First-principles data

Ge<sub>3</sub>PbSi<sub>2</sub> (C222<sub>1</sub>) by GGA-PBEsol -> V/N 24.1 Å3/atom
PtRu<sub>5</sub>W<sub>2</sub> (Amm2) by HSE -> E<sub>f</sub> -0.22 eV per atom
CoRu<sub>4</sub>V<sub>5</sub> (P4/mmm) by BLYP -> DOS near E<sub>F</sub> (about ±0.2 eV) 1.519 states/eV per atom, degree of spin polarisation around E<sub>F</sub> 17.86 %, maximum atom-resolved spin moment 1.252 Bohr magnetons
orthorhombic TbPtC₂ (terbium platinum carbide) (Amm2) by GGA-PBEsol -> E<sub>f</sub> -0.30 eV per atom